Calculated properties

ZnAg₂Sc₃ in P4/mmm | r²SCAN | electrons per atom (filled shells, Sc 3d) 1.9 | band centre from the Fermi level (filled shells, Sc 3d) -1.68 eV | electrons per atom (filled shells, Ag 4d) 9.7 | band centre from the Fermi level (filled shells, Ag 4d) -5.37 eV | electrons per atom (filled shells, Zn 3d) 9.9 | band centre from the Fermi level (filled shells, Zn 3d) -7.23 eV
MnPbNaO₄ in Imma | HSE | sizes of the largest moments within atomic spheres (Mn) 3.41 μB
Pd₃RhTi₈ in P4/mmm | r²SCAN | bulk modulus 157 GPa
BiTb₂O₂ in I4/mmm | r²SCAN | shear modulus 36.9 GPa | Young's modulus 95.5 GPa | Poisson ratio 0.29 | density 9.12 g/cm³ | hydrostatic bulk modulus 75.6 GPa | universal anisotropy index 0.84
Sn₄PdIr₃Ba₂ in P4̄m2 | r²SCAN | width of hyperbolic range 0.00 eV | mean interband ε2 from 800 to 2500 nm 37
AuInZrS3 in Cmcm | r2SCAN with spin–orbit coupling | r2SCAN gap with the coupling 0.22 eV
SnPdYb in Pnma | r²SCAN | field gradient Vzz (Pd) 7.06 ×10²¹ V/m² | field gradient's asymmetry (Pd) 0.25 | quadrupole coupling size (Pd) 113 MHz | highest NQR line (Pd) 33.4 MHz | field gradient Vzz (Sn) 13.5 ×10²¹ V/m² | field gradient's asymmetry (Sn) 0.20
In₂MgSr₃ in P4/mmm | r²SCAN | elastic constant (C11) 38.3 GPa | elastic constant (C12) 21.5 GPa | elastic constant (C13) 21.9 GPa | elastic constant (C33) 35.8 GPa | elastic constant (C44) 28.7 GPa | elastic constant (C66) 26.7 GPa
Ni₅BaGe₂ in Immm | r²SCAN | permittivity at 633 nm (ε1) -6.1 | permittivity at 633 nm (ε2) 17
Ga₆ZnY in Cmmm | r²SCAN | nearest neighbours (Zn–Ga) 2.57 Å | nearest neighbours (Ga–Ga) 2.58 Å | nearest neighbours (Y–Ga) 2.97 Å
Al4(P2S6)3 in C2 | r2SCAN+rVV10 | bulk modulus 33 GPa
Zn₂Pd₂Ba in I4/mmm | r²SCAN | elastic constant (C11) 102 GPa | elastic constant (C12) 35.5 GPa | elastic constant (C13) 63.9 GPa | elastic constant (C33) 94.6 GPa | elastic constant (C44) 30.4 GPa | elastic constant (C66) 11.6 GPa
InPd₁₅Hf₄ in P4/mmm | r²SCAN | interband ε2 (3 eV) 22 | interband ε2 (5 eV) 8.0
MnZr₂Si₂ in P4/mbm | r²SCAN | states at the Fermi level 0.55 per eV per atom
ZnNa₂S₂ in Ibam | r²SCAN | elastic constant (C11) 52.4 GPa | elastic constant (C12) 34.5 GPa | elastic constant (C13) 23.4 GPa | elastic constant (C22) 62.7 GPa | elastic constant (C23) 22.8 GPa | elastic constant (C33) 49.4 GPa
SbO₅P in C2/c, Mössbauer signal from 121Sb nuclei | r²SCAN | isomer shift against InSb (Sb) 9.22 mm/s | quadrupole coupling (Sb) 8.49 mm/s | field gradient Vzz (Sb) -19.4 ×10²¹ V/m² | field gradient's asymmetry (Sb) 0.43